Calculated properties

crystal & system & functional & remark & C–H bond length [Å] & internuclear distance of the carbon-carbon bond [Å] & C–Ga bond length [Å] & height h above the top non-H atom of the adsorbate-free slab [Å] \\
\hline
(101)-oriented α-cristobalite SiO₂ with a single-silanol surface concentration of 4.9 × 10¹⁴ cm⁻² & C atom (in C2H7GaN; bonded to 2 H, C and Ga) of the adsorbed product of the step O-GaEt2* + NH3 → O-GaEt(NH2)* + C2H6 (earlier: GaEt3 binds at O-H and loses Et as C2H6), adsorbate coverage of 0.61 per nm² & r2SCAN+rVV10 & the product may have lower forms & 1.09 & 1.53 & 1.95 & 2.2 \\